Computed values

Calculations on ordered GeS₀.₂Te₀.₈ [Cm, no. 8] ((001)-plane biaxial strain: -1.2%) with r2SCAN yield a hole effective mass (harmonic mean over directions) of 0.237 m_0, a strain energy per atom of 1.507 meV/atom and an average in-plane stress (tensile positive) of -0.716 GPa.
With LDA, we obtain for Sc2InAlN4 [P2/m] (remark: doubtful) a hole effective mass (harmonic mean over directions) of 0.444 m_0.
Calculations on ordered MgTe₀.₇₅S₀.₂₅ [Cm, no. 8] with r2SCAN yield a hole effective mass (harmonic mean over directions) of 0.560 m_0.
With LDA, we obtain for 4H-silicon carbide [P6₃mc, no. 186] ((0001)-plane biaxial strain: -2.4%) a hole effective mass (harmonic mean over directions) of 0.770 m_0, a strain energy per atom of 24.02 meV/atom and an average in-plane stress (tensile positive) of -16.41 GPa. Experiment gives unstrained SiC (4H, P63mc) a hole mass of 1 m_e (300 K).